First-principles data

Q: What does r²SCAN+rVV10 give for a marcasite-type RuAs₂(100) slab in Pnnm, No. 58 (13.6 Å thin film)?
A: The electron work function is 4.88 eV.